- tetragonal Sr5In3 (I4/mcm): DFT-r2SCAN (remark: the magnetic order is undecided) magnetic moment 0.0 μ_B/atom
- Ca3Ga3NbSi2O14 (P321): DFT-HSE06 magnetic moment 0.0 μ_B/atom
- monoclinic InIrO4 (P21/c), (11-1) face: r²SCAN+rVV10 work function 6.0 eV
- CuPdS2 (P42/mmc): DFT-r2SCAN D_calc 5.37 g/cm^3, ΔE vs. competing phases 31 meV/atom, cohesive energy E_c 3.82 eV atom⁻¹, DOS at E_F 0.52 per eV per atom
- stannite Cu2HgGeTe4 (I-42m), compare: mixture: DFT-PBEsol DFT energy gap at the PBEsol level 0.00 eV
- hexagonal AgZnPO4 (P63), (10-10) face: DFT-r2SCAN surface formation energy 0.5 J/m²
- PtSn7W8O32 (C2): DFT-r2SCAN D_calc 7.60 g/cm^3, ΔE vs. competing phases 106 meV/atom, cohesive energy E_c 5.76 eV atom⁻¹
- rhombohedral V3MoO6 (R3), element: O, face: (0 0 1): r²SCAN+U E_f(V_O) at the surface 5.32 eV
- orthorhombic Ba3AlAs3 (Cmce): r²SCAN+rVV10 incompressibility 42 GPa
- tetragonal ErMn2Ge2 (I4/mmm), (112) face: r²SCAN+rVV10 work function 4.3 eV
- monoclinic Pd3Au13 (C2/m), (001) face: DFT-r2SCAN work function 5.0 eV
- orthorhombic AgGaTeSe (I212121), H interstitial (H(i)): r²SCAN+rVV10, against HSE06's band edges deepest defect level measured from the nearest band edge 0.33 eV, donor transition level below the conduction band minimum 0.33 eV, acceptor ionization energy 0.99 eV, formation energy of interstitial H⁺ with the Fermi level at the valence band maximum 0.88 eV